DFT results

Compound & Symmetry & Case & Method & Remark & Result \\
\hline
(110)-oriented In4ZnCa surface & #63 & 13.0 Å thin film & HSE & doubtful & D(E) averaged from about 0.2 eV below to about 0.2 eV above E_F 0.327 states/eV per atom \\
L21 GaNi2V & - & - & HSE & - & D(E) averaged from about 0.2 eV below to about 0.2 eV above E_F 0.440 states/eV per atom; average Fermi velocity 4.527 10⁵ m/s \\
(010)-oriented ReMn3O6 surface & #14 & 10.5 Å thin film & GGA-PBEsol & not the ground state; doubtful: the cell isn't fully relaxed & D(E) averaged from about 0.2 eV below to about 0.2 eV above E_F 0.171 states/eV per atom; near-E_F spin polarization 93.23 %; maximum site-projected spin moment 3.950 μ_B \\
(0001)-oriented MoTa2Ti6 surface & #147 & 8.4 Å thin film & r²SCAN & doubtful: the cells may differ in a second way, such as a distortion that only some of them made, so their differences needn't come from the stated change & D(E) averaged from about 0.2 eV below to about 0.2 eV above E_F 1.372 states/eV per atom \\
Mn5Si & P-62m & - & HSE & - & D(E) averaged from about 0.2 eV below to about 0.2 eV above E_F 0.352 states/eV per atom \\
Pt3Ni & I4/mmm & (100) surface, 3.8 Å film & HSE & doubtful: the cells may be in different spin or electronic states, so their differences needn't come from the stated change & D(E) averaged from about 0.2 eV below to about 0.2 eV above E_F 0.415 states/eV per atom; near-E_F spin polarization -14.31 %; maximum site-projected spin moment 1.581 μ_B \\
Fe10Si & - & slab model of the (100) surface, ~10 Å thick, outermost Fe replaced by Ru & optB88-vdW & - & D(E) averaged from about 0.2 eV below to about 0.2 eV above E_F 1.042 states/eV per atom; near-E_F spin polarization -4.18 %; maximum site-projected spin moment 2.745 μ_B \\
Al3Cu4W & - & slab model of the (110) surface, roughly 8 angstroms thick & r²SCAN & - & D(E) averaged from about 0.2 eV below to about 0.2 eV above E_F 0.221 states/eV per atom \\